decomposition of *CNH to *NH and *C over PtSi(011) with Si termination (axis convention b < a < c) by r2SCAN+rVV10//rev-vdW-DF2 (remark: not checked against measurements; the surface itself rearranges) → reaction energy relative to isolated adsorbed species, without coadsorbate interactions 0.77 eV
MoOCl2_ads → MoOCl_ads + Cl_ads on silicon-terminated tetragonal MoSi2(112) by optB88-vdW//rev-vdW-DF2 (remark: this method puts whole depositions too far uphill) → reaction energy relative to isolated adsorbed species, without coadsorbate interactions -0.78 eV
a-SiO2 with 4.1 Si-CH3 groups/nm², etch step (*O)3Si(CH3) + H2O(g) → (*O)3Si(OH) + CH4(g) (H2O replacing CH3), at the Si that starts bonded to O at 1.62, O at 1.64, O at 1.67 and C at 1.85 Å, whose 1.85 Å bond breaks, 1.45 nm² cell by HSE06-D3(BJ)//r2SCAN+rVV10 with a ωB97M-V cluster correction (remark: not checked against measurements; may include the release of crowding strain; one patch of a glass that a learned potential made; one site of one small amorphous model) → energy of reaction for infinitely separated reactants and products -1.18 eV, ΔE (separated reactants → adsorbed products) -1.42 eV, desorption energy E_des of the volatile product 0.24 eV
elementary step CHCHCC* + * → C2H2* + C2* on Mo(110) by rev-vdW-DF2 (remark: not checked against measurements) → reaction energy relative to isolated adsorbed species, without coadsorbate interactions -1.10 eV
CH3NCH2(a) → CH3NCH(a) + H(a) on the Si-terminated (10-12) face of NbSi2 by r2SCAN+rVV10//rev-vdW-DF2 (remark: not checked against measurements) → reaction energy relative to isolated adsorbed species, without coadsorbate interactions -0.13 eV
Si(110) with one F on each top Si atom, etch step (*Si)SiF3 + F(g) → *Si• + SiF4(g) (F• breaking the last Si-Si back bond; once the site has reacted with 2 F2), 1.25 nm² cell by RPBE//r2SCAN+rVV10 (remark: not checked against measurements) → reaction energy at infinite separation of both reactants and products -6.58 eV, ΔE_rxn (separated reactants → adsorbed products, before desorption) -6.07 eV, desorption energy of the volatile product -0.51 eV
MgAl2O4 in non-crystalline form, reaction Al-O + H2O → Al-OH + H-O of one molecule with one Al-O bond, at one 1.91 Å bond picked as typical, with the attacked Al bonded to 6 O, and the leaving O to 3 Al and 1 Mg at angles of 91°, 95° and 166° to the bond by PBE0-D3(BJ) on r2SCAN+rVV10 geometries (remark: the same calculation in r2SCAN+rVV10 missed its lab check on reaction energies; a learned potential made the glass; other bonds change too; the search is unsure in glasses with a metal) → overall reaction energy from the free gas molecule and guest-free glass to the product (negative if downhill) -0.12 eV
HfO2 in non-crystalline form, reaction Hf-O + HF → Hf-F + H-O of one molecule with one Hf-O bond, mean over 3 typical bonds by r2SCAN+rVV10 (remark: this method missed its lab check on reaction energies; a learned potential made the glass; the search is unsure in glasses with a metal; many such bonds gave no path; at some sites the attacked bond doesn't fully break) → overall reaction energy from the free gas molecule and guest-free glass to the product (negative if downhill) -0.24 eV
TiI4 + AlCl2 → AlCl2I + TiI3 reaction with all species adsorbed on Al-terminated Al3Ti(110) by rev-vdW-DF2 (remark: this method puts whole depositions too far uphill) → reaction energy relative to isolated adsorbed species, without coadsorbate interactions -0.16 eV
NH3* + Cl* → NH2* + HCl* on Si-terminated RhSi(011) (MnP-type, b < a < c) by rev-vdW-DF2 (remark: not checked against measurements) → reaction energy relative to isolated adsorbed species, without coadsorbate interactions 1.29 eV
a-Al2O3 slab with 7.2 surface OH per nm², reaction WF6 → WF5* + F*, 1.11 nm² cell by rev-vdW-DF2//r2SCAN+rVV10 (remark: not checked against measurements; one patch of a glass that a learned potential made; other bonds change too; the slab has a lower form) → ΔE, separated reactants → adsorbed products -1.28 eV
amorphous WO3 with 4.1 OH/nm² (model of the native oxide on W), reaction Ru(PhEt)(Et-chd) → C16H21Ru* + H* (by C-H scission; Ru(PhEt)(Et-chd) = (1-ethyl-1,4-cyclohexadiene)(ethylbenzene)ruthenium), 1.46 nm² cell by optB88-vdW//r2SCAN+rVV10 (remark: not checked against measurements; one patch of a glass that a learned potential made; the path runs on past a lower product) → ΔE, separated reactants → adsorbed products -0.10 eV
reaction Si(CH3)3(N(C(CH3)(NCH(CH3)2))(CH(CH3)2))* → iPr-amd* + Si(CH3)3* on Cu(111), iPr-amd: N,N'-diisopropylacetamidinate by r2SCAN+rVV10//rev-vdW-DF2 (remark: not checked against measurements) → reaction energy relative to isolated adsorbed species, without coadsorbate interactions -0.55 eV
the reaction SiCl3CH2CHCH2* → SiCl2CH2CHCH2* + Cl* on Si-terminated CoSi2(111) by r2SCAN+rVV10//rev-vdW-DF2 (remark: not checked against measurements) → reaction energy relative to isolated adsorbed species, without coadsorbate interactions -1.23 eV
porous OSG low-k dielectric (SiCOH) with Si:CH3 = 3:2 (represented by Si27C18O45H54), reaction Si-CH3 + H2 → Si-H + CH4 of one molecule with one Si-CH3 bond, at one 1.84 Å bond picked for a low transition state, with the attacked Si bonded to 3 O and 1 C, and the leaving C to 3 H and 1 Si at angles of 109°, 111° and 112° to the bond by PBE0-D3(BJ) on r2SCAN+rVV10 geometries (remark: the same calculation in r2SCAN+rVV10 missed its lab check on reaction energies; the glass is a bond-switching model) → reaction energy (relative to the gas-phase molecule and pristine glass, by-product in the gas phase, negative if exothermic) -0.04 eV
Ru(0001) with 1.0 Cl per nm² on its terrace, etch step *RuO + *Cl → RuOCl(g) (the Ru is an adatom, and takes Cl from the terrace), 1.01 nm² cell by rev-vdW-DF2//r2SCAN+rVV10 (remark: not checked against measurements; a structure isn't fully relaxed) → reaction energy, final state the adsorbed product in its most stable form found -0.12 eV
amorphous InGaZnO4 surface bearing 6.9 OH per square nanometre, etch step HBr(g) → Br (held as an anion, near the surface but with no covalent bond to it) + H (on 1 O) (HBr splitting its H-Br bond, starting over Ga and O), 1.16 nm² cell by RPBE//r2SCAN+rVV10 (remark: not checked against measurements; one patch of a glass that a learned potential made; the surface is metastable, as it has a lower form) → reaction energy with the separated reactants as the zero of energy -0.53 eV
dissociation of adsorbed NO into adsorbed N and O on Si-terminated Mo3Si(110) by rev-vdW-DF2 (remark: not checked against measurements) → reaction energy relative to isolated adsorbed species, without coadsorbate interactions -2.05 eV
decomposition CHNH2* → CHNH* + H* over Ni-terminated δ-Ni2Si(100), indexed with b < a < c by optB88-vdW//rev-vdW-DF2 (remark: not checked against measurements) → reaction energy relative to isolated adsorbed species, without coadsorbate interactions -0.14 eV
loss of one H atom from adsorbed Hf(NH2)Cl to the Hf/N-terminated HfN(100) surface, leaving Hf(NH)Cl* and H* by rev-vdW-DF2 (remark: this method puts whole depositions too far uphill; the program warned about an electronic state) → reaction energy relative to isolated adsorbed species, without coadsorbate interactions -0.29 eV
elementary step Rh(acac)(CO)2* → Rh(CO)2* + acac* over Rh(211), acac: acetylacetonate by RPBE//rev-vdW-DF2 (remark: this method puts whole depositions too far uphill) → reaction energy relative to isolated adsorbed species, without coadsorbate interactions -0.38 eV
the reaction CCHCH2CHCCHCH2CO* → CCHCH2CHCCCH2CO* + H* on Ir(111) by r2SCAN+rVV10//rev-vdW-DF2 (remark: not checked against measurements) → reaction energy relative to isolated adsorbed species, without coadsorbate interactions -0.01 eV
otherwise clean Si(001)-(2×1) surface, reaction SiH2Cl* → SiH2* + Cl* (decomposition of an adsorbed fragment; the group's Cl moves to a surface Si atom that is three or more bonds from its site, and its Si atom bonds to a surface Si atom that is two bonds from its site) at the two atoms of one dimer (Si-SiH2Cl and Ge-Cl), 2.36 nm² cell by rev-vdW-DF2//r2SCAN+rVV10 (remark: not checked against measurements) → ΔE to the best-site product found -0.70 eV
methyl-terminated OSG (SiCOH) with Me/Si ≈ 0.33 (Si30C10O55H30 cell), reaction Si-CH3 + H2 → Si-H + CH4 of one molecule with one Si-CH3 bond, at one 1.83 Å bond picked for a low product, with the attacked Si bonded to 3 O and 1 C, and the leaving C to 3 H and 1 Si at angles of 110°, 111° and 112° to the bond by r2SCAN+rVV10 (remark: this method missed its lab check on reaction energies; the glass is a bond-switching model) → reaction energy (relative to the gas-phase molecule and pristine glass, by-product in the gas phase, negative if exothermic) -0.12 eV